Computed values

Ag₇ZnF₁₂ (R3̄, #148) / r2SCAN / mean on site force constant (Ag): 120 N/m / mean on site force constant (Zn): 168 N/m / mean on site force constant (F): 65 N/m
Y₂CuInS₄ (Cmcm, #63) / r2SCAN / mean on site force constant (Y): 128 N/m / mean on site force constant (Cu): 62 N/m / mean on site force constant (In): 21 N/m / mean on site force constant (S): 104 N/m
magnesium aluminum boride (Imma, #74) / r2SCAN / mean on site force constant (Mg): 54 N/m / mean on site force constant (Al): 212 N/m / mean on site force constant (B): 322 N/m
MnFe₃Al₄ (P4/mmm, #123) / r2SCAN / mean on site force constant (Mn): 159 N/m / mean on site force constant (Fe): 135 N/m / mean on site force constant (Al): 151 N/m
LaGaOSe₂ (Pca2₁, #29) / r2SCAN / mean on site force constant (La): 155 N/m / mean on site force constant (Ga): 161 N/m / mean on site force constant (O): 118 N/m / mean on site force constant (Se): 122 N/m
Cr4V2O9 (P-3c1) / r2SCAN+U / mean on site force constant (Cr): 337 N/m / mean on site force constant (V): 310 N/m / mean on site force constant (O): 230 N/m
ZnMnO₂ (I4̄2d, #122) / r2SCAN+U / mean on site force constant (Zn): 170 N/m / mean on site force constant (Mn): 163 N/m / mean on site force constant (O): 187 N/m
Mg₂GaVO₆ (R3, #146) / r2SCAN / mean on site force constant (Mg): 180 N/m / mean on site force constant (Ga): 290 N/m / mean on site force constant (V): 520 N/m / mean on site force constant (O): 232 N/m
HgCd₄Se₅ (R3m, #160) / r2SCAN+rVV10 / mean on site force constant (Hg): 69 N/m / mean on site force constant (Cd): 89 N/m / mean on site force constant (Se): 115 N/m
CuAl₅Te₈ (C2, #5) / r2SCAN+rVV10 / mean on site force constant (Cu): 65 N/m / mean on site force constant (Al): 133 N/m / mean on site force constant (Te): 115 N/m
Sn2GeF6 (P-1) / r2SCAN / mean on site force constant (Sn): 159 N/m / mean on site force constant (Ge): 223 N/m / mean on site force constant (F): 83 N/m
BiAlRuO₆ (P4₂nm, #102) / r2SCAN / mean on site force constant (Bi): 388 N/m / mean on site force constant (Al): 231 N/m / mean on site force constant (Ru): 552 N/m / mean on site force constant (O): 223 N/m
nickel monoboride (Pnma, #62) / r2SCAN / mean on site force constant (Ni): 168 N/m / mean on site force constant (B): 208 N/m
RhSiTe₃ (R3̄, #148) / r2SCAN+rVV10 / mean on site force constant (Rh): 194 N/m / mean on site force constant (Si): 205 N/m / mean on site force constant (Te): 131 N/m
AgCuZnF6 (P-31c) / r2SCAN / mean on site force constant (Ag): 84 N/m / mean on site force constant (Cu): 340 N/m / mean on site force constant (Zn): 165 N/m / mean on site force constant (F): 99 N/m
Fe₃(BO₃)₂ (Pnnm, #58) / r2SCAN+U / mean on site force constant (Fe): 151 N/m / mean on site force constant (B): 595 N/m / mean on site force constant (O): 307 N/m
KLaP4O12 (P21) / r2SCAN / mean on site force constant (K): 34 N/m / mean on site force constant (La): 199 N/m / mean on site force constant (P): 1032 N/m / mean on site force constant (O): 382 N/m
CsBC3BrF9 (P213) / r2SCAN / mean on site force constant (Cs): 24 N/m / mean on site force constant (B): 503 N/m / mean on site force constant (C): 697 N/m / mean on site force constant (Br): 100 N/m / mean on site force constant (F): 248 N/m
WMoS₄ (P3̄m1, #164) / r2SCAN+rVV10 / mean on site force constant (W): 447 N/m / mean on site force constant (Mo): 423 N/m / mean on site force constant (S): 219 N/m
InHfSbO₆ (P3̄1c, #163) / r2SCAN / mean on site force constant (In): 198 N/m / mean on site force constant (Hf): 371 N/m / mean on site force constant (Sb): 587 N/m / mean on site force constant (O): 222 N/m
Ca5MnSe6 (C2/m) / r2SCAN+rVV10 / mean on site force constant (Ca): 84 N/m / mean on site force constant (Mn): 37 N/m / mean on site force constant (Se): 88 N/m
MgZnSe₂ (P3m1, #156) / r2SCAN+rVV10 / mean on site force constant (Mg): 110 N/m / mean on site force constant (Zn): 90 N/m / mean on site force constant (Se): 126 N/m
Sm2O2(CN2) (P-3m1) / r2SCAN / mean on site force constant (Sm): 238 N/m / mean on site force constant (C): 861 N/m / mean on site force constant (O): 183 N/m / mean on site force constant (N): 483 N/m
Pr₃Al₄Si₆ (P3̄m1, #164) / r2SCAN / mean on site force constant (Pr): 109 N/m / mean on site force constant (Al): 116 N/m / mean on site force constant (Si): 139 N/m
Li4BiRhO6 (C2) / r2SCAN / mean on site force constant (Li): 43 N/m / mean on site force constant (Bi): 436 N/m / mean on site force constant (Rh): 573 N/m / mean on site force constant (O): 171 N/m
Cd₂FeGeO₄ (P1, #1) / r2SCAN+U / mean on site force constant (Cd): 86 N/m / mean on site force constant (Fe): 124 N/m / mean on site force constant (Ge): 521 N/m / mean on site force constant (O): 190 N/m
CaBiSe₂F (P4/nmm, #129) / r2SCAN+rVV10 / mean on site force constant (Ca): 78 N/m / mean on site force constant (Bi): 110 N/m / mean on site force constant (Se): 79 N/m / mean on site force constant (F): 71 N/m
Y₂Pd₂O₅ (P4₂/m, #84) / r2SCAN / mean on site force constant (Y): 181 N/m / mean on site force constant (Pd): 368 N/m / mean on site force constant (O): 200 N/m
Ba2Cu(OH)6 (P21/c) / r2SCAN / mean on site force constant (Ba): 105 N/m / mean on site force constant (Cu): 229 N/m / mean on site force constant (O): 329 N/m / mean on site force constant (H): 261 N/m
Nd₂TiO₅ (Pnma, #62) / r2SCAN / mean on site force constant (Nd): 211 N/m / mean on site force constant (Ti): 463 N/m / mean on site force constant (O): 185 N/m
PbAs₂O₆ (P3̄1m, #162) / r2SCAN / mean on site force constant (Pb): 77 N/m / mean on site force constant (As): 569 N/m / mean on site force constant (O): 262 N/m
Li2CaHfF8 (I-4) / r2SCAN / mean on site force constant (Li): 70 N/m / mean on site force constant (Ca): 156 N/m / mean on site force constant (Hf): 460 N/m / mean on site force constant (F): 124 N/m